First-principles data

Q: What does r²SCAN+rVV10 give for W(110) on GaN(10−10) (wurtzite structure)?
A: The interfacial separation is 2.07 Å.

Q: What does r2SCAN give for Be on CdS(10-10)?
A: The areal energy density of the interface is 0.52 J/m2.

Task: estimate the r²SCAN+rVV10 with HSE06 band edges result for Im-3m W(110) on F-43m SiGe(110) (remark: this method failed a lab check: a barrier's change between two metals on one substrate).
Answer: Schottky barrier to the conduction band 0.53 eV and Schottky barrier to the valence band 0.47 eV

Task: estimate the r²SCAN with HSE06 band edges result for crystalline NbTiN2 on amorphous ZrO2 (remark: a learned potential made the glass; doubtful).
Answer: Schottky barrier to the valence band 4.267 eV

Task: estimate the r²SCAN with HSE06 band edges result for PtTe2 on Ge(110) (remark: this method failed its lab check).
Answer: Schottky barrier to the conduction band 0.52 eV and Schottky barrier to the valence band 0.14 eV

Q: What does r²SCAN+rVV10 give for Ti3InN(110) deposited on CaMg2Bi2(0001)?
A: The minimum distance across the interface d_min is 2.71 Å and the interface dipole is 0.42 eV.

Q: What does r²SCAN+rVV10 give for Ir3Si4(100) deposited on cubic C(100)?
A: The minimum distance across the interface d_min is 1.82 Å.

Task: estimate the r²SCAN+rVV10 result for Zr3O(0001) deposited on Ba3V2O8(0001) (remark: this method failed a lab check: work of separation).
Answer: ideal work of separation 0.89 J/m2

Task: estimate the r²SCAN+rVV10 result for Ca(111) on FeB-type TiB(210).
Answer: ideal work of separation 2.07 J/m2, work of adhesion W_ad (at most 2γ_metal) 1.12 J/m2, angle of contact 0 degrees and interfacial separation 2.26 Å

Q: What does r²SCAN+rVV10 give for Pm-3m Na3OCl(100) on Pm-3m SrTiO3(100)?
A: The ideal work of separation is 1.86 J/m2, the minimum distance across the interface d_min is 1.86 Å and the interface dipole is -2.62 eV.

Q: What does HSE06 with spin–orbit coupling give for the GaSb0.875As0.125/Ga0.875In0.125Sb heterojunction, (001) orientation, at the in-plane lattice constant of GaSb?
A: The conduction band discontinuity ΔE_c (positive if higher in Ga0.875In0.125Sb) is 0.076 eV, the valence band discontinuity ΔE_v (positive if higher in GaSb0.875As0.125) is -0.061 eV, the calculated band gap of GaSb0.875As0.125 is 0.438 eV and the calculated band gap of Ga0.875In0.125Sb is 0.453 eV.

Q: What does r2SCAN give for CuSe2 on GaN(0001)?
A: The areal energy density of the interface is 0.85 J/m2.

Q: What does r²SCAN+rVV10 give for ZrS2(0001) deposited on CaF2(111)?
A: The ideal work of separation is 0.30 J/m2, the minimum distance across the interface d_min is 3.28 Å and the interface dipole is -0.14 eV.

Q: What does r²SCAN+rVV10 with HSE06 band edges give for the ZrC(100)/monolayer PbI2 contact (remark: this method failed a lab check: a barrier's change between two contacts, against spectra)?
A: The Schottky barrier to the valence band is 2.925 eV.

Q: What does r2SCAN give for CoSi2(001)/Si(001) interface containing a half-occupied Co plane, with Sc substituted for Co (0.84·10¹⁴ at./cm²) (remark: another sort of site lies lower; an idealized interface; this method failed its lab check)?
A: The change in electron barrier height upon doping is -0.25 eV.

Task: estimate the r2SCAN result for amorphous Ga0.6Ge0.4O1.7 on 4H-SiC (remark: a learned potential made the glass).
Answer: insulator mass density ρ 4.129 g/cm³ and insulator's high-frequency relative permittivity ε_∞ 2.876